Computed values

We ran r²SCAN+rVV10, without spin-orbit coupling, averaged at 300 K, over all directions on Tl2PbW2O8 (R-3m) and found that its mean hole mass is 2.20 mₑ.
We ran r²SCAN, averaged at 300 K, over all directions on Ca2SiS4 (Pnma) and found that its mean hole mass is 1.71 mₑ.
When BiMg2O2(AsO4) (Cmcm) is calculated with r²SCAN+rVV10, without spin-orbit coupling, averaged at 300 K, over all directions, the mean hole mass is 3.25 mₑ.
We ran r²SCAN+rVV10, without spin-orbit coupling, averaged at 300 K, over all directions on Cu2CdSnTe4 (I-42m) and found that its mean hole mass is 0.54 mₑ.
When AgAl3As2Te2 (P-4m2) is calculated with r²SCAN+rVV10, without spin-orbit coupling, averaged at 300 K, over all directions, the mean hole mass is 0.71 mₑ.
When Y6CrGe2S14 (P1) is calculated with r²SCAN+rVV10, without spin-orbit coupling, averaged at 300 K, over all directions, the mean hole mass is 10.43 mₑ.
When InSiS3 (R-3) is calculated with r²SCAN, averaged at 300 K, over all directions, the mean hole mass is 1.15 mₑ.
When MgSiAsP (I212121) is calculated with r²SCAN+rVV10, without spin-orbit coupling, averaged at 300 K, over all directions, the mean hole mass is 0.48 mₑ.
We ran r²SCAN+rVV10, averaged at 300 K on ordered Cd0.8Zn0.2Te (I-4) and found that its mean hole mass is 0.58 mₑ.
We ran a calculation of effective masses (r²SCAN on HSE06's structure, without spin-orbit coupling) on pyrochlore erbium pyrogermanate and found that its mean hole mass is 2.48 mₑ, its hole mass in the lightest direction is 2.48 mₑ, its hole mass in the heaviest direction is 2.48 mₑ, its density-of-states mass of the holes is 10.65 mₑ, its holes' distance to the next band at their edge is 0.17 eV and its holes' least distance to the next band, among the states near their edge is 0.00 eV.
We ran r²SCAN+rVV10, averaged at 300 K on zinc-blende BeSe (F-43m) and found that its mean hole mass is 0.55 mₑ.
When cubic strontium stannate (Pm-3m) is calculated with r²SCAN+rVV10, averaged at 300 K, the mean hole mass is 1.85 mₑ.
We ran r²SCAN+rVV10, without spin-orbit coupling, averaged at 300 K, over all directions on BaSnS3 (Pnma) and found that its mean hole mass is 1.16 mₑ.
We ran r²SCAN, averaged at 300 K, over all directions on CaTi2SnO6 (Amm2) and found that its mean hole mass is 1.25 mₑ.
When orthorhombic erbium chromite is calculated with r²SCAN+U+rVV10, without spin-orbit coupling, averaged at 300 K, over all directions, the mean hole mass is 3.75 mₑ.
We ran r²SCAN+rVV10, averaged at 300 K on Ca2(O2)F2 (C2/m) and found that its mean hole mass is 8.70 mₑ.
We ran r²SCAN+rVV10, averaged at 300 K on lithium gallium selenide (LiGaSe2) (Pna21) and found that its mean hole mass is 0.88 mₑ.
We ran r²SCAN, averaged at 300 K, over all directions on Zn2SnGeN4 (Pmn21) and found that its mean hole mass is 0.89 mₑ.
We ran r²SCAN+rVV10, averaged at 300 K on spinel tin nitride and found that its mean hole mass is 2.30 mₑ.
We ran r²SCAN, averaged at 300 K, over all directions on monoclinic terbium oxyhydroxide and found that its mean hole mass is 1.71 mₑ.
When YAg3Te3 (R-3) is calculated with r²SCAN+rVV10, without spin-orbit coupling, averaged at 300 K, over all directions, the mean hole mass is 0.43 mₑ.
We ran r²SCAN+rVV10, without spin-orbit coupling, averaged at 300 K, over all directions on In2TeS4 (I4/m) and found that its mean hole mass is 2.40 mₑ.
When BiScTe3 (R3m) is calculated with r²SCAN+rVV10, without spin-orbit coupling, averaged at 300 K, over all directions, the mean hole mass is 0.51 mₑ.
We ran r²SCAN+rVV10, averaged at 300 K on CaBiO2Cl (P21/m) and found that its mean hole mass is 1.94 mₑ.
We ran r²SCAN+rVV10, without spin-orbit coupling, averaged at 300 K, over all directions on GaAlTeO6 (P42nm) and found that its mean hole mass is 1.44 mₑ.
When Ba2CdO3 (Immm) is calculated with r²SCAN, averaged at 300 K, over all directions, the mean hole mass is 1.65 mₑ.
We ran r²SCAN, averaged at 300 K, over all directions on Tl3VSe4 (I-43m) and found that its mean hole mass is 1.58 mₑ.
We ran r²SCAN, averaged at 300 K, over all directions on AgGaOS (P21/c) and found that its mean hole mass is 1.48 mₑ.
We ran r²SCAN+rVV10, averaged at 300 K on wolframite indium tantalate and found that its mean hole mass is 2.85 mₑ.
When CuMgInTe3 (Cm) is calculated with r²SCAN+rVV10, without spin-orbit coupling, averaged at 300 K, over all directions, the mean hole mass is 0.56 mₑ.
We ran r²SCAN+rVV10, without spin-orbit coupling, averaged at 300 K, over all directions on Cd3ZnSe4 (P-43m) and found that its mean hole mass is 0.80 mₑ.
When Zn4Ta2O9 (P-3c1) is calculated with a calculation of effective masses (r²SCAN on HSE06's structure, without spin-orbit coupling), the mean hole mass is 1.69 mₑ, the hole mass in the lightest direction is 1.55 mₑ, the hole mass in the heaviest direction is 2.07 mₑ, the density-of-states mass of the holes is 2.76 mₑ, the holes' distance to the next band at their edge is 0.32 eV and the holes' least distance to the next band, among the states near their edge is 0.00 eV.